DFT results

Q: What does HSE06 give for hexagonal C2NRe9 [#189]?
A: The density of electronic states g(E) within roughly 0.4 eV on either side of the Fermi level is 0.331 states/eV per atom, the highest Γ-point phonon frequency of the simulation cell is 697.1 cm^-1 and the alloy formation enthalpy from the P-6m2 parent compounds Re3N and Re3C is -7.803 meV per atom.

Task: estimate the HSE12+SOC result for tetragonal Hf2InNb2 [#139].
Answer: density of electronic states g(E) within roughly 0.4 eV on either side of the Fermi level 0.664 states/eV per atom

Task: estimate the r²SCAN result for orthorhombic In3Rh2Sn [#42].
Answer: density of electronic states g(E) within roughly 0.4 eV on either side of the Fermi level 0.433 states/eV per atom, shear modulus (VRH average) 39.38 GPa, Young's modulus (Voigt–Reuss–Hill average) 104.7 GPa, highest Γ-point phonon frequency of the simulation cell 221.1 cm^-1, Voigt-Reuss-Hill Poisson ratio ν_VRH 0.329 and v_L (polycrystal) 4.069 km/s

Q: What does HSE06 give for beta-NNb2?
A: The density of electronic states g(E) within roughly 0.4 eV on either side of the Fermi level is 0.314 states/eV per atom.

Q: What does rev-vdW-DF2 give for tetragonal LaS2Sc [#123]?
A: The density of electronic states g(E) within roughly 0.4 eV on either side of the Fermi level is 0.666 states/eV per atom and the alloy formation enthalpy from the Fm-3m parent compounds ScS and LaS is 171.2 meV per atom.

Q: What does PBEsol give for tetragonal Au3CuMn2 [#123]?
A: The density of electronic states g(E) within roughly 0.4 eV on either side of the Fermi level is 0.531 states/eV per atom, the shear modulus (VRH average) is 46.30 GPa, the Young's modulus (Voigt–Reuss–Hill average) is 125.9 GPa, the highest Γ-point phonon frequency of the simulation cell is 214.0 cm^-1, the largest single-site spin moment (m_max) is 3.801 μ_B and the Voigt-Reuss-Hill Poisson ratio ν_VRH is 0.359.

Q: What does PBEsol give for orthorhombic AlGa2Ir6Zn3 [#71]?
A: The density of electronic states g(E) within roughly 0.4 eV on either side of the Fermi level is 0.307 states/eV per atom, the shear modulus (VRH average) is 112.5 GPa, the Young's modulus (Voigt–Reuss–Hill average) is 292.9 GPa, the highest Γ-point phonon frequency of the simulation cell is 322.2 cm^-1, the alloy formation enthalpy from the Fm-3m parent compounds Ir2ZnGa and Ir2ZnAl is -1.803 meV per atom and the Voigt-Reuss-Hill Poisson ratio ν_VRH is 0.302.

Q: What does SCAN+rVV10 give for tetragonal CaLa2NSn [#123]?
A: The density of electronic states g(E) within roughly 0.4 eV on either side of the Fermi level is 0.443 states/eV per atom.

Task: estimate the LAK result for NbN [Fm-3m].
Answer: density of electronic states g(E) within roughly 0.4 eV on either side of the Fermi level 0.492 states/eV per atom

Task: estimate the optB88-vdW result for monoclinic Cu2HfSe3 [#11] (on the lattice of Cu2HfS3).
Answer: density of electronic states g(E) within roughly 0.4 eV on either side of the Fermi level 0.072 states/eV per atom

Q: What does MGGAC give for In4Ga2P3Bi3 [Pmm2]?
A: The density of electronic states g(E) within roughly 0.4 eV on either side of the Fermi level is 0.055 states/eV per atom.

Q: What does WC give for monoclinic CoFe2Ir6Zr3 [#12]?
A: The density of electronic states g(E) within roughly 0.4 eV on either side of the Fermi level is 0.973 states/eV per atom, the spin polarisation of the electronic states near the Fermi level is -22.61 % and the largest single-site spin moment (m_max) is 1.957 μ_B.

Q: What does HSE06 give for tetragonal Mg3Mn2Y4Zn3 [#139]?
A: The density of electronic states g(E) within roughly 0.4 eV on either side of the Fermi level is 0.459 states/eV per atom, the spin polarisation of the electronic states near the Fermi level is -22.49 % and the largest single-site spin moment (m_max) is 4.571 μ_B.

Experimentally, MnPt (P4/mmm) has an ordered moment of 4.3 μB (tetragonal, for Mn, 290 K).
Task: estimate the TM result for tetragonal MnPt [#123].
Answer: density of electronic states g(E) within roughly 0.4 eV on either side of the Fermi level 0.467 states/eV per atom and largest single-site spin moment (m_max) 3.756 μ_B

Q: What does r2SCAN+SOC give for trigonal Al2C4Ta3Ti3 [#164]?
A: The density of electronic states g(E) within roughly 0.4 eV on either side of the Fermi level is 0.293 states/eV per atom.

Q: What does r2SCAN-L give for Ta5W [Cmmm]?
A: The density of electronic states g(E) within roughly 0.4 eV on either side of the Fermi level is 1.138 states/eV per atom.

Q: What does TM give for rhombohedral O12Sc6Ta [#148] (remark: doubtful: the average over energy may be far from the value at the Fermi level itself, and can even change the other way)?
A: The density of electronic states g(E) within roughly 0.4 eV on either side of the Fermi level is 0.591 states/eV per atom.

Q: What does PBEsol give for orthorhombic NiSi2 [#58]?
A: The density of electronic states g(E) within roughly 0.4 eV on either side of the Fermi level is 0.318 states/eV per atom.

Q: What does r2SCAN+SOC give for orthorhombic CuTi2 [#69]?
A: The density of electronic states g(E) within roughly 0.4 eV on either side of the Fermi level is 0.642 states/eV per atom.

Task: estimate the r²SCAN result for In2AlBSb4 [P-42m].
Answer: density of electronic states g(E) within roughly 0.4 eV on either side of the Fermi level 0.068 states/eV per atom and highest Γ-point phonon frequency of the simulation cell 446.7 cm^-1

Q: What does PBEsol give for BaPd2Zn2 [Fmmm]?
A: The density of electronic states g(E) within roughly 0.4 eV on either side of the Fermi level is 0.374 states/eV per atom and the highest Γ-point phonon frequency of the simulation cell is 187.3 cm^-1.

Task: estimate the r²SCAN result for monoclinic GeSnTe2 [#6].
Answer: density of electronic states g(E) within roughly 0.4 eV on either side of the Fermi level 0.114 states/eV per atom

Q: What does vdW-DF-cx give for Sc6In4AlGa [I4/mmm]?
A: The density of electronic states g(E) within roughly 0.4 eV on either side of the Fermi level is 0.835 states/eV per atom.

Task: estimate the PBEsol result for tetragonal AgAu5Cd2 [#139].
Answer: density of electronic states g(E) within roughly 0.4 eV on either side of the Fermi level 0.299 states/eV per atom and highest Γ-point phonon frequency of the simulation cell 159.5 cm^-1